DFT results

Task: estimate the BEEF-vdW result for Ca2MgNi4Sb3 [P-4m2].
Answer: average DOS within approximately ±0.4 eV of the Fermi level 0.561 states/eV per atom

Task: estimate the vdW-DF2 result for Ni₆Zn₂C [P4/mmm] (remark: doubtful: the average over energy may be far from the value at the Fermi level itself, and can even change the other way).
Answer: average DOS within approximately ±0.4 eV of the Fermi level 0.602 states/eV per atom

Q: What does OFR2 give for TiNbAl6 [P4/mmm]?
A: The average DOS within approximately ±0.4 eV of the Fermi level is 0.558 states/eV per atom and the mixing enthalpy with respect to Pm-3m TiAl₃ and Pm-3m NbAl₃ is 0.379 meV per atom.

Task: estimate the HSE06 hybrid DFT result for a Pd dopant on a Cu site (site 3 of 5) in LaCu₁₀In [Pmmm] (sublattice concentration 1/20).
Answer: average DOS within approximately ±0.4 eV of the Fermi level 0.321 states/eV per atom

Q: What does r2SCAN meta-GGA give for Nb₆SnSe₈ [P-3] (remark: doubtful: the average over energy may be far from the value at the Fermi level itself, and can even change the other way)?
A: The average DOS within approximately ±0.4 eV of the Fermi level is 0.276 states/eV per atom.

Q: What does DFT (PBEsol) give for Al₄N₃P [P3m1]?
A: The average DOS within approximately ±0.4 eV of the Fermi level is 0.091 states/eV per atom.

Q: What does BEEF-vdW give for Hf₄Zr₄C₇N [Cm]?
A: The average DOS within approximately ±0.4 eV of the Fermi level is 0.168 states/eV per atom.

Task: estimate the HSE06 hybrid DFT result for HfZr₃Al₂ [P-3m1].
Answer: average DOS within approximately ±0.4 eV of the Fermi level 0.692 states/eV per atom, VRH shear modulus G 62.02 GPa, Young's modulus E in the Hill approximation 156.9 GPa, largest normal-mode wavenumber at the simulation cell's Brillouin-zone center 309.2 cm-1, mixing enthalpy with respect to P63/mmc Zr₂Al and P63/mmc Hf₂Al -2.705 meV per atom and νH 0.265

Task: estimate the DFT (PBEsol) result for LaNi₃Si₂ [P6₃/mmc].
Answer: average DOS within approximately ±0.4 eV of the Fermi level 0.642 states/eV per atom

Q: What does DFT (PBEsol) give for a neutral Rh vacancy defect in YRuRh₂C [P4/mmm] (30-atom host supercell)?
A: The average DOS within approximately ±0.4 eV of the Fermi level is 0.506 states/eV per atom.

Task: estimate the HISS result for a neutral Fe vacancy defect in YNb₂Fe₂ [I4/mmm] (25-atom host supercell).
Answer: average DOS within approximately ±0.4 eV of the Fermi level 0.605 states/eV per atom, spin polarization near EF -7.35 %, net spin magnetisation per cell 9.187 Bohr magnetons and maximum local spin moment 3.279 Bohr magnetons

Q: What does r2SCAN meta-GGA give for a Cr dopant on a Fe site (next to 8 Fe and 4 Ni) in MnFe₆Pt₂Ni [P4mm] (16.7% Cr substitution) (remark: doubtful)?
A: The average DOS within approximately ±0.4 eV of the Fermi level is 0.814 states/eV per atom, the spin polarization near EF is -11.09 %, the net spin magnetisation per cell is 16.04 Bohr magnetons and the maximum local spin moment is 3.056 Bohr magnetons.

Task: estimate the r2SCAN meta-GGA result for Ta₃Nb₅N₈ [P3m1].
Answer: average DOS within approximately ±0.4 eV of the Fermi level 0.097 states/eV per atom

Task: estimate the vdW-DF2 result for Ga substituting for Pd (site 2 of 2) in Pd2Al [Pnma] (1 in 16).
Answer: average DOS within approximately ±0.4 eV of the Fermi level 0.274 states/eV per atom

Task: estimate the r2SCAN+SOC result for Hf₃Ti₄N₇ [R3m].
Answer: average DOS within approximately ±0.4 eV of the Fermi level 0.377 states/eV per atom

Task: estimate the DFT (PBEsol) result for a Si dopant on a C site (next to 1 Hf, 2 Nb and 3 Ta) in HfTa₂Nb₂C₅ [C2/m] (sublattice concentration 1/15).
Answer: average DOS within approximately ±0.4 eV of the Fermi level 0.327 states/eV per atom